Formula	Space group	System	Method	Remark	Result
monoclinic ScCuSSe	No. 12	(100) slab, t_film = 12.4 Å	HSE06	-	surface energy 0.32 J/m2
monoclinic Ga₅AlP₄As₂	No. 8	-	SCAN+rVV10	-	theoretical smallest direct gap 1.597 eV
Co3Ni	Pmmn	(100) surface, 7.9 Å film	rev-vdW-DF2	-	work function 5.30 eV
rhombohedral Mn₃SiGe	No. 166	-	PET-OMat-S (machine-learned potential)	-	bulk modulus 135 GPa
wurtzite CdTe	P63mc	neutral H interstitial, 36-atom cell	r2SCAN	-	largest shift of a host atom 0.569 Å
KAu3Sn3	Pmmn	-	LDA	-	formation energy -0.27 eV/atom
Lu₂Ni₂In	-	slab cut parallel to the (100) plane, approximately 7 Å thick, with Y on the outermost Lu sites	r2SCAN	-	work function 3.06 eV
Pd2Ge	P31m	Pt substituting for Ge (site 2 of 2), 1 in 9	MS1	doubtful: it includes the strain energy of another functional's geometry	substitution energy 2.47 eV